Simulation summary

1. MgTl2Cl4 (C2/m), oxygen substituting for chlorine (2-fold site), dopant: O, 5%: r²SCAN net μ_spin per cell 1 Bohr magnetons, highest spin magnetic moment among all atomic sites 0.322 Bohr magnetons
2. CsHgBiF6 (P312): r²SCAN theoretical maximum gap around the Fermi energy 3.868 eV, theoretical E_LUMO − E_HOMO 3.868 eV
3. IrNi3B2(001) (C2/m), d_slab = 12.0 Å: PBEsol mean density of states in a window of roughly ±0.2 eV centred on E_F 0.587 states/eV per atom
4. Pt3Au2 (P-3m1), silver substituting for gold, sublattice concentration 1/14: PBEsol substitution energy -0.23 eV
5. ScInSe2 (R-3m): SevenNet-0 (machine-learned potential) single-crystal elastic constant C44 16.68 GPa, Poisson's ratio (Hill) 0.298, polycrystalline longitudinal elastic wave velocity v_l 3.510 km s⁻¹, polycrystalline transverse sound velocity 1.881 km s⁻¹, θ_D from the mean sound velocity 210.7 K
6. Pb7S5Se2 (P-1), (110) surface, 8.2 Å film: SG4 (remark: doubtful: it includes the strain energy of another functional's geometry) specific surface energy 0.41 J/m2
7. Co3IrAl2Ga2 (Pmmm): r²SCAN D_calc 9.636 g/cc, avg. NN distance r_NN 2.466 Å, lattice parameter along the a axis 2.923 Å, b 4.093 Å, c lattice constant 8.103 Å, average nearest-neighbor distance around Al (CN = 8) 2.507 Å
8. Tl2HgSe2 (Pbam), (010) surface, 22.8 Å film: r²SCAN electron affinity 4.30 eV
9. HfZr2TaS8 (C2/m), phosphorus substituting for sulfur (site 3 of 4), sublattice concentration 1/16: SG4 (remark: doubtful: it includes the strain energy of another functional's geometry) substitution energy 2.31 eV
10. Hf2Ti4In3 (C2/m), neutral Hf-on-Ti antisite (next to 1 Hf, 6 In and 5 Ti), 27-atom cell, from the pure elements: PBEsol formation energy -0.01 eV
11. ZrTiSnS6 (P3m1), gallium substituting for titanium, sublattice concentration 1/4: HSE03 (remark: doubtful) net μ_spin per cell 0.500 Bohr magnetons, highest spin magnetic moment among all atomic sites 0.079 Bohr magnetons
12. TiVW(100) (P4/nmm), d_slab = 10.8 Å: MVS theoretical VBM–CBM gap 0.00 eV
13. Sr2AgZn (P4/mmm), neutral vacant zinc site, simulation box of 32 atoms: PBEsol mean density of states in a window of roughly ±0.4 eV centred on E_F 0.753 states/eV per atom
14. LaAuSTe (Pbcm), neutral vacant gold site, relative to the pure elements, supercell of 32 atoms: HSE06 (remark: doubtful: it includes the strain energy of another functional's geometry) formation energy 0.85 eV
15. WPt3(100) (Pmmn), d_slab = 6.8 Å: r2SCAN+SOC E_vac − E_F 5.27 eV
16. Ca2ZnGa7 (P-4m2), neutral gallium-on-calcium antisite defect, simulation box of 30 atoms: LDA mean density of states in a window of roughly ±0.4 eV centred on E_F 0.273 states/eV per atom
17. Ag2S3 (Fdd2), copper substituting for silver, sublattice concentration 1/12: r2SCAN+SOC substitution energy -0.21 eV
18. In3PAs2 (I-4m2): r²SCAN average electron effective mass 0.03 m₀
19. Zr10Mo10B2C13 (P-1), two dopants in close proximity: LDA (remark: doubtful: it includes the strain energy of another functional's geometry) pair interaction energy (negative = attractive) 0.005 eV
20. Pb3STeSe (C2): PBEsol atomic volume 29.0 Å³/atom
21. Pt13Ag3 (Amm2), zinc substituting for silver (next to 1 Ag and 11 Pt), sublattice concentration 1/6: HISS mean density of states in a window of roughly ±0.4 eV centred on E_F 0.741 states/eV per atom
22. TiTa(101) (P4/mmm), d_slab = 10.3 Å: WC mean density of states in a window of roughly ±0.2 eV centred on E_F 1.602 states/eV per atom
23. Au6Ag2Zn3 (C2/m): r²SCAN (remark: doubtful: the k-mesh, or the interpolation on it, may be too coarse) lattice parameter along the a axis 9.736 Å, b 3.587 Å, c lattice constant 10.86 Å
24. C11b Ti2Pd: HLE17 mean density of states in a window of roughly ±0.4 eV centred on E_F 0.974 states/eV per atom
25. MgRh4Al3 (P4/mmm), neutral helium interstitial, simulation box of 32 atoms: HSE06 mean density of states in a window of roughly ±0.4 eV centred on E_F 0.150 states/eV per atom
26. TaCu3Zn2 (P4/mmm), neutral Cu-on-Ta antisite, 24-atom cell: r2SCAN+SOC mean density of states in a window of roughly ±0.4 eV centred on E_F 0.401 states/eV per atom
27. Cr12SnSi3 (Fm-3): OFR2 mean density of states in a window of roughly ±0.4 eV centred on E_F 0.709 states/eV per atom
28. CaZn2 (P63/mmc), neutral Zn vacancy (6-fold site), 36-atom cell, Zn-rich: PET-OMAD-S (machine-learned potential) formation energy 1.41 eV
29. ScZrPd6 (P4/mmm): mTASK (remark: doubtful: the average over energy may be far from the value at the Fermi level itself, and can even change the other way) mean density of states in a window of roughly ±0.4 eV centred on E_F 0.234 states/eV per atom
30. HgGeSe(010) (P21/m), d_slab = 9.9 Å: r²SCAN theoretical VBM–CBM gap 0.46 eV
31. Ca2Pt7GaP3 (I-4m2), neutral gallium-on-platinum antisite defect (site 1 of 4), simulation box of 26 atoms: r2SCAN+D3(BJ)-ATM mean density of states in a window of roughly ±0.4 eV centred on E_F 0.341 states/eV per atom
32. Y2Au4ZnGa3 (C222), nickel substituting for gold (site 2 of 3), sublattice concentration 1/12: PBEsol mean density of states in a window of roughly ±0.4 eV centred on E_F 0.502 states/eV per atom